DFT results

Formula & Symmetry & System & Functional & Remark & Result \\
\hline
C13H12N2O2 & P-1 & at 2 GPa & rVV10 & - & calculated energy gap 2.06 eV \\
TaW5Re & Fmm2 & - & r2SCAN+rVV10 & doubtful: it includes the strain energy of another functional's geometry & formation energy 0.00 eV per atom \\
Li$_2$SnGeS$_4$ & #8 & - & r2SCAN meta-GGA & - & cell volume per atom 21.6 Å^3/atom \\
infinite-layer LaNiO$_2$ & - & - & DFT (PBEsol) & - & elastic modulus C$_{12}$ 137.3 GPa; elastic modulus C$_{13}$ 86.89 GPa; elastic modulus C$_{33}$ 254.4 GPa; elastic modulus C$_{44}$ 54.21 GPa; Poisson's ratio (Hill) 0.304; isotropic aggregate V$_P$ 5.995 km s⁻¹ \\